{"compound": "the aqueous oxidation of the Ge-Ge bond of Ge(GeH3)2(OH)-GeH3 (a cluster model of germanium) by H2O2 with NH3", "system": "3 further explicit waters, etchant at 1 mol/L, its parts already together, multistep oxidation", "method": "PBE0-D3(BJ)/SMD//B3LYP-D4", "remark": "this method missed its lab check; ωB97M-V's barriers for Ge and SiGe are far above those from measured etch rates", "Gibbs energy barrier at 25 °C (largest rise from the reactants or any minimum reached first) [kJ/mol]": 95.0, "log10 of the Eyring rate per bond in s⁻¹ (25 °C, 1 mol/L of preassociated etchant)": -3.8}
{"compound": "amorphous InGaZnO4 with a low mass density of 5.53 g cm⁻³", "system": "O atom (bonded to 1 In and 3 Zn; 3.16 Å from the defect) at interstitial H (charge +1; as a hydroxyl; nearest metals Ga at 2.3 Å, Zn at 2.4 Å, Zn at 2.5 Å, Zn at 2.5 Å and Ga at 2.9 Å)", "method": "LAK on r2SCAN geometries", "remark": "such values missed their lab check; a learned potential made the glass", "quadrupole coupling C_Q of ¹⁷O [MHz]": 2.96}
{"compound": "bare (100)-oriented germanium surface with asymmetric dimers in a primitive (2×2) pattern", "system": "C atom (in C4H10Al; bonded to 3 H and C; one of 2 alike) of reacted AlEt3 (split into C4H10Al (on Ge) and C2H5 (on Ge)), coverage 0.78 per nm²", "method": "PBEsol ΔSCF on r2SCAN+rVV10 geometries", "remark": "not checked against measurements; other products may be lower", "core-level C 1s binding-energy shift (relative to C bonded to 3 H and C in gaseous AlEt3) [eV]": -1.09}
{"compound": "clean (-111) surface of monoclinic HfO2", "system": "one impact of a neutral 25 eV Br atom, incident along the normal, on a line that passes 0.80 Å from O 1.2 Å below the top and 1.59 Å from Hf 1.2 Å below the top, slab at 0 K, depths below the host's highest atom, negative above it", "method": "r2SCAN molecular dynamics", "remark": "one trajectory, not a mean", "distance from the projectile to its nearest atom (at 1.2 fs) [Å]": 3.87, "distance from the projectile to its nearest atom (at 9.2 fs) [Å]": 3.38, "distance from the projectile to its nearest atom (at 17.3 fs) [Å]": 2.93, "distance from the projectile to its nearest atom (at 25.3 fs) [Å]": 2.54, "distance from the projectile to its nearest atom (at 33.5 fs) [Å]": 2.04, "distance from the projectile to its nearest atom (at 43.7 fs) [Å]": 1.77}